Computed values

We ran r2SCAN (VASP) on Ti on Si's site at the double Shockley stacking fault (6,2) on (0001) in SiC (P63mc) (4H polytype, Zhdanov numbers counted towards the Si face, charge 0) and found that its Bader charge of Ti at the site nearest the fault plane is 1.8 e, its closest titanium–carbon contact at the position nearest the plane of the fault is 1.998 Å, its off-site shift Δr(Ti) at the site closest to the fault is 0.00 Å, its Bader charge of Ti far from the fault is 1.8 e, its d_min(Ti–C) far from the fault is 2.001 Å and its off-site shift Δr(Ti) at a site remote from the fault is 0.05 Å.